Computed values

[rev-vdW-DF2] the reaction Rh(EtCp)* + O* → Rh* + cyclo[C(CH2CH3)CH(O)CHCHCH]* on Rh(100) (remark: this method puts whole depositions too far uphill): reaction energy with each species adsorbed separately = 0.46 eV
[rev-vdW-DF2] the reaction Ir(CH2CHCH2)(CO)3* → Ir(CH2CHCH)(CO)3* + H* on Ir(111) (remark: this method puts whole depositions too far uphill; a bond is so stretched that an adsorbate may be little more than its pieces; a ligand is bound by another atom than usual): reaction energy with each species adsorbed separately = 0.03 eV